crystal & symmetry & method & C11 [GPa] & C12 [GPa] & C13 [GPa] & C33 [GPa] & C44 [GPa] & C66 [GPa] \\
\hline
tetragonal V2FeRu3 & P4/mmm, #123 & r²SCAN & 386 & 188 & 176 & 371 & 112 & 124 \\